Computed values

Calculations on Al7PAs5Sb (R3m) with DFT (PBEsol) yield a direction-averaged hole mass mh (harmonic mean) of 0.287 m_0, a Hill-averaged shear modulus GH of 38.25 GPa, a Hill-averaged Young's modulus of 97.14 GPa, an elastic modulus C11 of 128.3 GPa and an elastic modulus C12 of 44.50 GPa.